Simulation summary

1. zinc blende ZnSe, H$_{\mathrm{i}}^{×}$, supercell of 32 atoms: RPBE net spin magnetisation per cell 0.926 μB, largest local spin magnetic moment μ$_{spin}$ 0.340 μB
2. (110) Ni1 Pt1 Zn2 surface (Pmmm), slab thickness = 8.6 Å: PBEsol average nearest-neighbor distance ⟨d$_{NN}$⟩ 2.512 angstrom, slab thickness between the outermost nuclei 6.709 angstrom, shortest interatomic contact 2.431 angstrom
3. Ba1 Nb2 O6 (P$\bar{3}$1m): r2SCAN electron effective mass 2.64 m_e
4. HfGeO4 (I41/a), (001) surface, 10.6 Å film: LDA ionization energy 7.75 eV
5. delta-GaSe (P6$_{3}$mc), ultrathin sheet, 4-layer-thick film: LDA conduction band minimum below the vacuum level 4.40 eV; vs experiment: GaSe (phase not stated): electron affinity = 3.35 eV
6. IrPt3Al6 (P3m1), neutral Pt vacancy (site 2 of 3), 30-atom cell, from the pure elements: PBE (remark: doubtful: it includes the strain energy of another functional's geometry) formation energy 2.80 eV
7. (001) NaCl-type ScBi surface, slab thickness = 8.9 Å: PBEsol average nearest-neighbor distance ⟨d$_{NN}$⟩ 2.914 angstrom, slab thickness between the outermost nuclei 6.199 angstrom, shortest interatomic contact 2.854 angstrom
8. (010) Cd3 S2 Se2 Zn1 surface (Cm), slab thickness = 4.1 Å: PBEsol conduction band minimum below the vacuum level 3.68 eV